Simulation summary

At the r²SCAN level, Ba₂HgP₂ (space group I4/mmm) shows an electron band mass of 0.39 m₀.
According to N12, RaAl2H6 (space group R3m) has an electron band mass of 0.62 m₀.
According to HISS, Ta3VPt4Al4 (space group P-43m) has an electron band mass of 0.30 m₀.
According to PBEsol, Ga₂AlPAs₂ (space group P3m1) has an electron band mass of 0.07 m₀.
At the r²SCAN level, CsTl₂TaO₄ (space group Cm) shows an electron band mass of 0.87 m₀.
According to r²SCAN, PbHg₂ZnTeS₃ (space group Pmm2) has an electron band mass of 0.28 m₀.
According to PBEsol, CsRbSnBrCl3I2 (space group C2) has an electron band mass of 0.46 m₀.
According to r²SCAN, Ag₂B₂Te₃Se (space group C2) has an electron band mass of 0.24 m₀.